DFT results

At the HISS level, near-interface V_N in a SiO₂/Si₃N₄ stack (4.6 Å deep in the a-Si₃N₄ layer measured from interface 1, bonded to 3 Si) (remark: one site in one model; shallow levels aren't counted) shows a stable charge state q at E_F = E_V (amorphous Si₃N₄) of 2 e and a q at E_F = E_CBM of amorphous Si₃N₄ of -3 e.